We ran DFT-r2SCAN on MnAu<sub>5</sub> (Cmmm) and found that its states at Fermi level with spin-orbit coupling is 0.34 per eV per atom.

We ran r2SCAN+rVV10 on Sr<sub>2</sub>SnBiN (P4/mmm) and found that its states at Fermi level with spin-orbit coupling is 0.25 per eV per atom.

We ran DFT-r2SCAN on TaCr<sub>2</sub>Pt<sub>8</sub> (Immm) and found that its states at Fermi level with spin-orbit coupling is 0.47 per eV per atom and its cohesive energy with spin-orbit coupling is 5.47 eV/atom.

When Rb<sub>2</sub>Au<sub>3</sub> (Immm) is calculated with DFT-r2SCAN, the states at Fermi level with spin-orbit coupling is 0.20 per eV per atom.